hexagonal VW$_4$C$_5$ (space group P$\bar{6}$m2, no. 187) / PBE / density of states within about 0.2 eV of the Fermi level 0.316 states/eV per atom
RuCuAl4 (space group P4/nmm), +1% biaxial strain in the (001) plane / PET-OMat-S (machine-learned potential) / lowest optical phonon at the zone centre (negative if imaginary) -27.23 cm⁻¹